crystal & space group & functional & result \\
\hline
AgMnF6 & P-1 & r2SCAN+U & rms displacement along one axis at 298 K (Ag) 0.115 Å; rms displacement along one axis at 298 K (Mn) 0.107 Å; rms displacement along one axis at 298 K (F) 0.141 Å \\
CuZnGaSe$_3$ & Cm & r2SCAN & rms displacement along one axis at 298 K (Cu) 0.128 Å; rms displacement along one axis at 298 K (Zn) 0.114 Å; rms displacement along one axis at 298 K (Ga) 0.100 Å; rms displacement along one axis at 298 K (Se) 0.097 Å \\
Ga$_2$AlSb$_3$ & I-4m2 & r2SCAN+rVV10 & rms displacement along one axis at 298 K (Ga) 0.110 Å; rms displacement along one axis at 298 K (Al) 0.109 Å; rms displacement along one axis at 298 K (Sb) 0.102 Å \\
ZnSc2GeO6 & R3 & r2SCAN & rms displacement along one axis at 298 K (Zn) 0.088 Å; rms displacement along one axis at 298 K (Sc) 0.067 Å; rms displacement along one axis at 298 K (Ge) 0.061 Å; rms displacement along one axis at 298 K (O) 0.074 Å \\